Calculated properties

Task: estimate the PBE result for HfTaCo6Al4 [Pmm2, orthorhombic].
Answer: net magnetic moment μ 0.24 μ_B/atom

Q: What does LDA give for CoPdGe [P-62m] (on the lattice of IrPdGe)?
A: The net magnetic moment μ is 0.27 μ_B/atom.